[r²SCAN] MoSi2 (space group I4/mmm), cleavage through a sheet of interstitial O in the (001) plane, C11b structure, 2.44 O per nm² or 1 per 4 primitive cells of the plane, neutral cell, cut between atomic planes 1.33 Å apart, with Si outermost on both sides (remark: not checked against measurements): change in work of separation per O solute atom vs. the undoped crystal, without surface relaxation = -2.25 eV, maximum traction under rigid separation = 29.8 GPa, relative change in cohesive strength (peak traction) vs. the pure crystal = -15.6 %
[r²SCAN] ZnO (P63mc) at a doping level of 1.2×10²¹ cm⁻³ (2.78% substitution of Zn by V), periodic charge-neutral doping, pristine r2SCAN lattice constants, SOC not included (remark: the same calculation in HSE06 missed its lab check): calculated change in E_g with doping (host-like valence edge to host-like conduction edge) = 0.037 eV
[HISS] iron substituting for gallium near the interface of amorphous Al₂O₃ on amorphous InGaZnO₄, at a depth of 0.4 Å in amorphous InGaZnO₄ from interface 2, 5-fold coordinated by O (remark: one site in one model): Fermi level above the amorphous InGaZnO₄ VBM at which charge states +1 and 0 have equal formation energy = 1.25 eV
[a collision-limit estimate on PBE0-D3(BJ)] gas-phase reaction Rh(C5Me5)(chd) → Rh(chd) + C5Me5, chd: 1,3-cyclohexadiene (remark: not checked against measurements; a structure keeps a stray imaginary mode): log10 of the upper limit to the high-pressure-limit rate constant (s⁻¹) at 200 °C = -25.9, log10 of the upper limit to the high-pressure-limit rate constant (s⁻¹) at 300 °C = -17.8, log10 of the upper limit to the high-pressure-limit rate constant (s⁻¹) at 400 °C = -12.0
[r²SCAN] Ru substituting for Ti at the coincidence interface of C54 TiSi₂(001) with bcc Ta(110), one impurity atom per 1.18 nm², supercell of 6:15 surface unit cells, 10.7° in-plane rotation, 1.6% and 0.2% strain applied to tantalum, indexed with a < b < c (remark: this method missed its lab check; an idealized interface, with no sites tried inside the Ta; the conductor would break within itself first): Δ(2γ_int) per solute atom in the Rice-Wang model, solute on the TiSi₂ fracture surface (negative = embrittling) = -0.25 eV, change in Griffith work of interfacial separation due to the solute, per unit area, solute on the TiSi₂ free surface after cleavage = -0.03 J m⁻²
[r2SCAN+rVV10] unsupported (1̄01) nanosheet comprising 8 cationic layers of m-ZrO₂ (P21/c), H₂O adsorbed on both faces, 5 per 35 Å² on each (remark: not checked against measurements): longitudinal surface stress along the 5.23 Å edge of the surface cell (negative if compressive) = -0.03 N/m, surface stress perpendicular to the 5.23 Å cell edge (tensile positive) = 1.83 N/m
[DD-PBE0 on HSE06 geometries] zinc-blende SiGe (space group F-43m), Zn on Si's site, an ordered alloy, charge -1, spin 1/2, about Cs symmetry, nucleus: Si with 4 Ge at 2.40 to 2.41 Å, 6.08 Å from the atom with the most spin (remark: probably depends on the cell's size; the isotropic part lacks core polarization): isotropic part of the ²⁹Si hyperfine tensor = -6.29 MHz, anisotropic ²⁹Si hyperfine constant b (A∥ = a + 2b) = -3.35 MHz
[rev-vdW-DF2] Ru(0001), with a quarter layer of O in hcp hollows (2×2), band of the antisymmetric W-F stretch of F bonded to W (one mode per cell) at the reacting site after the step WF6 → WF5* + F*, 1.0 nm² cell (remark: such values missed their lab check in r2SCAN+rVV10; the product may have lower forms): harmonic normal-mode frequency = 681 cm^-1
[r²SCAN] Al_Zn-doped cubic ZnS (F-43m) at 6.25% Zn-site occupancy (1.6×10^21 cm^-3), periodic charge-neutral doping, pristine r2SCAN lattice constants, SOC not included (remark: the same calculation in HSE06 missed its lab check): shift of the absorption onset to higher energy on filling the rigid bands of the undoped host with as many electrons = 1.323 eV, optical effective mass m*_opt from rigidly filling the undoped host's conduction band with as many electrons = 0.505 m_0, unscreened free-carrier plasma energy from rigid filling of the undoped host's conduction bands to the same electron concentration = 2.09 eV
[binary-encounter-Bethe (BEB) theory on G0W0 levels//ωB97X-D3(BJ)] gaseous WCl5(SH), name: pentachloro(sulfanyl)tungsten (remark: not checked against measurements): 12 eV total electron ionisation (EI) cross-section = 0.712 Å², 15 eV total electron ionisation (EI) cross-section = 4.17 Å², 20 eV total electron ionisation (EI) cross-section = 10.9 Å², 30 eV total electron ionisation (EI) cross-section = 19.4 Å², 50 eV total electron ionisation (EI) cross-section = 25.6 Å², 70 eV total electron ionisation (EI) cross-section = 26.4 Å²
[r²SCAN] O on C's site near the interface of SiO2 on the polar faces of 4H-SiC, 0.1 Å into the amorphous SiO2 from interface 2, the C face, (000-1), of 4H-SiC against SiO2, at a site bonded to 4 Si (remark: one site in one model; the same calculation in HSE06 missed its lab check): trap energy E_T − E_V for the +2/+1 transition, with E_V of 4H-SiC = 1.29 eV, trap energy E_T − E_V for the +1/0 transition, with E_V of 4H-SiC = 1.49 eV
[rev-vdW-DF2] the reaction chd* → cyclo[CH2CHCHCHCHCH]* + H* on Cu(111), chd: 1,3-cyclohexadiene (remark: this method missed its lab check): barrier height from the adsorbed reactant to the transition state = 0.70 eV, apparent activation energy relative to the gas-phase reactant = 0.01 eV
[PBEsol on r2SCAN+rVV10 geometries] a shorted capacitor of polar (Pca21) Hf0.5Zr0.5O2 (001) between Si-ended CoSi2(001) electrodes, 8 cation planes thick, ordered alloy, fluorite-type CoSi2 strained to fit the film, abrupt single-domain model, polarization counted from cubic fluorite, with 1/2 O removed and 1/2 N added for each outermost cation at its top interface, polarized toward the top interface (remark: not checked against measurements; the electrode is strained by up to 5.1%): shift in the top-electrode electron injection barrier, referenced to the stoichiometric interface = 0.48 eV
[ωB97M-V//ωB97X-D3(BJ)] the gas-phase protolysis Nb(NH2)3Cl2 + NH3 → Nb(NH2)4Cl + HCl (remark: this method missed its lab check on transition metals' reaction enthalpies): ΔH_rxn at 298 K = 60.7 kJ mol⁻¹, Gibbs free energy change for the reaction at 100 °C and 1 bar = 66.4 kJ mol⁻¹, Gibbs free energy change for the reaction at 200 °C and 1 bar = 67.4 kJ mol⁻¹, Gibbs free energy change for the reaction at 300 °C and 1 bar = 68.2 kJ mol⁻¹, Gibbs free energy change for the reaction at 400 °C and 1 bar = 68.8 kJ mol⁻¹
[DD-RSH-CAM] cubic SrTiO₃ (space group Pm3̄m), argon interstitial defect: minimum Ar–O interatomic distance in charge state +2 = 2.40 angstrom
[rev-vdW-DF2] surface step MoBr₂* + H* ⟶ MoBr* + HBr* on Mo₅Si₃(110) terminated by Si (remark: this method puts whole depositions too far uphill): ΔE_rxn (species adsorbed separately) = 2.51 eV
[binary-encounter-Bethe (BEB) theory on G0W0 levels//ωB97X-D3(BJ)] gaseous ZnMe(OSiH3), name: methyl(siloxo)zinc (remark: not checked against measurements): 12 eV total electron ionisation (EI) cross-section = 0.285 Å², 15 eV total electron ionisation (EI) cross-section = 1.49 Å², 20 eV total electron ionisation (EI) cross-section = 4.01 Å², 30 eV total electron ionisation (EI) cross-section = 7.62 Å², 50 eV total electron ionisation (EI) cross-section = 10.7 Å², 70 eV total electron ionisation (EI) cross-section = 11.5 Å²
[transition-state theory with Eckart tunneling on CCSD(T)//ωB97X-D3(BJ)] the gas-phase ligand exchange TiH3Cl + SiH4 → TiH4 + SiH3Cl (remark: not checked against measurements; its basis overbinds saddles with such heavy atoms, so the barrier is probably too low): common logarithm of the high-pressure limiting rate coefficient in cm³ molecule⁻¹ s⁻¹ at 100 °C = -28.7, common logarithm of the high-pressure limiting rate coefficient in cm³ molecule⁻¹ s⁻¹ at 200 °C = -24.6, common logarithm of the high-pressure limiting rate coefficient in cm³ molecule⁻¹ s⁻¹ at 300 °C = -22.0, common logarithm of the high-pressure limiting rate coefficient in cm³ molecule⁻¹ s⁻¹ at 400 °C = -20.3
[r2SCAN+rVV10] wurtzite Al₀.₇₅Sc₀.₂₅N co-doped with Si on 2.08% of cation sites and C on 2.08% of anion sites, stress-free, single Al₃₅Sc₁₂SiCN₄₇ special quasirandom structure, lowest-barrier path found without constraints for polarization reversal in 48 formula units: transition-state volume per cation = 22.61 Å^3, lattice parameter ratio c/a of the transition-state structure = 1.519, calculated band gap (at the transition state) = 3.05 eV
[r2SCAN on r2SCAN+rVV10 geometries] γ-InSe (R3m) with As on 3.12% of the Se sites (5.3×10²⁰ cm⁻³), bulk layered crystal, periodic array of neutral dopants, site beside 3 In (in its layer's lower half, along z), at the undoped r2SCAN+rVV10 lattice, site symmetry 3m, no spin-orbit coupling (remark: not checked against measurements; another form is close in energy, and other methods may prefer it): VBM position above E_F in the charged, jellium-compensated undoped cell with the same hole count = 0.311 eV
[PBE0-D3(BJ)//ωB97X-D3(BJ)] gas-phase protolysis MgCp2 + CH3OH → Mg(CH3O)Cp + CpH: ΔH_rxn at 298 K = 44.7 kJ mol⁻¹
[TASK] near-interface oxygen interstitial in a-HfO₂/ML-WSe₂, 0.2 Å into the monolayer WSe2 from interface 1, bonded to 1 Hf + 1 Se at charge 0, bonded to 3 Hf at charge -2 (remark: one site in one model; a metastable level in HSE06; the same calculation in HSE06 missed its lab check): ε(0/-1) − E_VBM (monolayer WSe₂) = 1.31 eV
[ωB97M-V/SMD//B3LYP-D4] aqueous cleavage of the Si-H bond of Si-H on the dimer of a nine-atom cage cut from Si(100) and capped with H (a cluster model of silicon) by HF2⁻ with NH4⁺, 3 more waters included explicitly, 1 mol dm⁻³ etchant with its components already associated, proceeds associatively (remark: this method missed its lab check): reactant complex (RC) electronic energy relative to infinitely separated reactants = -28.2 kJ mol⁻¹, electronic energy change on forming the intermediate adduct from the isolated reactants = 9.0 kJ mol⁻¹, second-transition-state electronic energy ΔE measured from the isolated reactants (Si–H bond scission accompanied by H transfer) = 71.0 kJ mol⁻¹, electronic energy of the post-reactive complex measured from the reactants at infinite separation = -42.4 kJ mol⁻¹
[PBEsol on HSE06 geometries] α-Al₂O₃, cobalt incorporated on the aluminum sublattice, charge +1, spin 1/2, about C3 symmetry, nucleus: Co with 6 O at 1.86 to 1.90 Å, part of the defect and with the most spin (remark: not checked against measurements): C_Q(⁵⁹Co) = 124 MHz